First-principles data

According to HSE06+rVV10 on r2SCAN+rVV10 geometries, an Cr atom adsorbed on free-standing graphene containing a divacancy with 4 O-for-C substitutions around its edge (remark: the same calculation in r2SCAN+rVV10 missed its lab check) has a binding strength at the deepest site, measured from the isolated atom (positive if bound) of 1.15 eV and an energy of the lowest-energy site referenced to the adatom on the pristine sheet of -0.89 eV. According to r2SCAN, hcp Ru(10-11) with 16.2 nm⁻² of O, randomly deposited and then annealed (mean of 2 samples, cut with its top layer 0.34 Å above the next, 105 Å² surface cell) has a mean length of the Ru–O bonds joining the added atoms to the substrate of 1.98 Å.